* dissociation of adsorbed AlBr₃ into AlBr₂* and Br* on Al-terminated Al₃Ta(110): rev-vdW-DF2 (remark: this method puts whole depositions too far uphill) reaction energy for separately adsorbed reactants and products 0.33 eV
* TiN(111), with a full layer of O in the places of the next N, and H on one O in three, carrying the product of O-H* + MoO2Cl2 → O-MoO2Cl* + HCl, reaction MoO2Cl* + H2 → MoHO2* + HCl, lateral cell area: 0.93 nm²: optB88-vdW//r²SCAN+rVV10 (remark: not checked against measurements) ΔE_rxn (separated reactants → separated products) 1.44 eV
* reaction Mo(Cp)* → Mo(cyclo[CCHCHCHCH])* + H* on Mo(321): rev-vdW-DF2 (remark: this method puts whole depositions too far uphill) reaction energy for separately adsorbed reactants and products -0.52 eV
* dissociation step *CHCNC → *CHC + *CN on the (101̄5) facet of Ru: rev-vdW-DF2 (remark: not checked against measurements) reaction energy for separately adsorbed reactants and products -1.74 eV
* clean (110) facet of W, reaction Hf(MeCp)2Me(OMe) → C14H19HfO* + H* (by C-H scission; Hf(MeCp)2Me(OMe) = methoxo(methyl)bis(methylcyclopentadienyl)hafnium) at a full inhibitor layer of (dimethylamino)trimethylsilane (bound by SiMe3(NMe2) → SiC5H14N* + ½ H2; 2.0 per nm²), lateral cell area: 1.48 nm²: r²SCAN+rVV10 (remark: not checked against measurements; the inhibitors move aside, over an unknown barrier) final-state energy with products adsorbed, relative to reactants at infinite separation -0.80 eV
* reaction Rh(hfac)* → Rh* + hfac* on Rh(211), hfac: hexafluoroacetylacetonate: RPBE//rev-vdW-DF2 (remark: this method puts whole depositions too far uphill) reaction energy for separately adsorbed reactants and products 0.44 eV
* reaction Mo((CH3)3CN)2(N(CH3)2)(NH)* + H* → Mo((CH3)3CN)2(NH)* + HN(CH3)2* on Mo/N-terminated β-Mo2N(001): r²SCAN+rVV10//rev-vdW-DF2 (remark: this method puts whole depositions too far uphill; the program warned about an electronic state) reaction energy for separately adsorbed reactants and products 0.38 eV
* Si(100)-(2×1), with one H on each dimer atom, reaction Si-H* + Ru(EtCp)(dmpd) → Si-Ru(EtCp)* + Hdmpd (Ru(EtCp)(dmpd) = (2,4-dimethylpentadienyl)(ethylcyclopentadienyl)ruthenium), 1.18 nm² cell: rev-vdW-DF2//r²SCAN+rVV10 (remark: not checked against measurements) final-state energy with products adsorbed, relative to reactants at infinite separation -0.51 eV, ΔE_rxn (separated reactants → separated products) 1.09 eV, energy of desorption of the volatile product 1.60 eV
* the reaction Al(N(CH3)2)2F* → Al(N(CH3)2)2* + F* on Al-terminated γ-TiAl(110): RPBE//rev-vdW-DF2 (remark: this method puts whole depositions too far uphill) reaction energy for separately adsorbed reactants and products 0.43 eV
* the reaction HCO* → CH* + O* on Ni(111): r²SCAN+rVV10//rev-vdW-DF2 (remark: not checked against measurements) reaction energy for separately adsorbed reactants and products -0.60 eV
* surface dissociation step SiH₃F* + * → SiH₂F* + H* on Ni/Si-terminated NiSi(111): RPBE//rev-vdW-DF2 (remark: not checked against measurements) reaction energy for separately adsorbed reactants and products -1.16 eV
* reaction SiCl2I* → SiClI* + Cl* on Si-terminated ZrSi2(021) (axes c < a < b): r²SCAN+rVV10//rev-vdW-DF2 (remark: not checked against measurements) reaction energy for separately adsorbed reactants and products -0.80 eV